At the BEEF-vdW level, Mn_Pd (10-fold site) in a sheet of SnPd₅Se₂ (1 in 20) (remark: doubtful) shows a vacuum work function of 5.0 eV.

According to HSE06, the (1 1 0) SnCoIrSc surface in F-43m (8.9 Å film) has a vacuum work function of 4.1 eV.

According to r²SCAN+rVV10, the (0 1 0) NiMgSi surface in Pnma (4.0 Å film) has a vacuum work function of 3.8 eV.

At the MS-B86bl level, the (110) surface of Ca3Al2Ge4 in C2/m (15.4 Å film) shows a vacuum work function of 3.2 eV.

At the r²SCAN level, the (10-10) CoMnGe surface in P-62m (15.8 Å film) shows a vacuum work function of 4.2 eV.

At the r²SCAN+SOC level, the (010) surface of Ba2IrPdIn4 in Amm2 (11.3 Å film) shows a vacuum work function of 3.4 eV.

At the r²SCAN level, the (11-20) CoNbGe surface in P6₃mc (4.0 Å film) shows a vacuum work function of 4.5 eV.

According to GGA-PBEsol, the (11-20) surface of PtPdNi2 in R3m (5.3 Å film) has a vacuum work function of 5.0 eV.

According to r²SCAN, the (11-20) surface of Ti3Ru4Zn in R-3m (10.7 Å film) has a vacuum work function of 4.5 eV.

At the HSE06 level, a (100)-oriented slab of Al₃MoTi₂ (about 8 Å thick (on the ordered crystal's own axes), with Si for the outermost Al) shows a vacuum work function of 3.7 eV.

According to GGA-PBEsol, the (001) surface of AuCu2 in I41/amd (11.5 Å film) has a vacuum work function of 5.0 eV.

At the GGA-PBEsol level, the (10-10) Al₃IrRu₂Sc₃ surface in P-62m (17.6 Å film) shows a vacuum work function of 3.5 eV.

According to BLYP, the (0 0 1) LaCaSi₂ surface in Cmcm (13.1 Å film) has a vacuum work function of 3.0 eV.

According to LDA, the (100) surface of ScCuB in Cmcm (5.1 Å film) has a vacuum work function of 4.4 eV.

According to LDA, the (1 0 1) Pd₂NbZr₃ surface in P4/mmm (12.7 Å film) has a vacuum work function of 3.6 eV.

At the HSE12 level, the (1 0 1) Cu₂RhHf₃ surface in P4/mmm (9.2 Å film) shows a vacuum work function of 3.7 eV.

According to r²SCAN+SOC, the (1 1 0) IrRuSc₂ surface in Fm-3m (9.0 Å film) has a vacuum work function of 4.1 eV.

According to r²SCAN, the (1 0 0) Al₂Zn₂Sm surface in I4/mmm (4.1 Å film) (remark: not the ground state) has a vacuum work function of 3.9 eV.

At the r²SCAN+D3(BJ)-ATM level, the (1 1 0) Cu₃ScY₂ surface in P4/mmm (9.5 Å film) shows a vacuum work function of 3.3 eV.

According to r²SCAN+D3(BJ), the (1 1 0) InCuAgSc surface in F-43m (11.5 Å film) has a vacuum work function of 4.2 eV.

At the r²SCAN level, the (1 1 0) GaCuNiRh surface in F-43m (6.1 Å film) shows a vacuum work function of 4.9 eV.

According to mBEEF, a (001) film of Sc2Zr2N3 (about 11 Å thick (on the ordered crystal's own axes), with Hf for the outermost Zr) has a vacuum work function of 3.7 eV.

According to mBEEF, the (10-10) Hg₃Yb surface in P6₃/mmc (11.2 Å film) has a vacuum work function of 3.4 eV.

At the rev-vdW-DF2 level, the (1 0 0) Al₂CuAsSe₂ surface in I-4m2 (9.9 Å film) shows a vacuum work function of 4.7 eV.

According to vdW-DF-cx, the (1 0 0) BiCuCa surface in P4/nmm (11.3 Å film) has a vacuum work function of 3.3 eV.

According to rev-vdW-DF2, the (1 0 0) NiSrGe₃ surface in I4mm (8.7 Å film) has a vacuum work function of 4.0 eV.

At the HSE06 level, the (0 0 1) TiZrGe surface in I4/mmm (22.3 Å film) shows a vacuum work function of 3.3 eV.

According to r²SCAN+SOC, the (0 1 0) TiZr₂N₂ surface in C2/m (4.6 Å film) has a vacuum work function of 3.1 eV.

At the r²SCAN level, the (1 1 0) ordered Ta₀.₈Nb₀.₂Mo surface in P4/mmm (6.8 Å film) shows a vacuum work function of 4.7 eV.

At the GGA-PBEsol level, the (001) surface of Sc5Sb4S in I4/mmm (14.2 Å film) shows a vacuum work function of 4.1 eV.

According to OFR2, the (10-10) RhMn₅ surface in P-62m (11.3 Å film) has a vacuum work function of 4.3 eV.

According to GGA-PBEsol, the (0 0 1) Ga₂Ni₂Sr surface in Fddd (9.4 Å film) has a vacuum work function of 3.7 eV.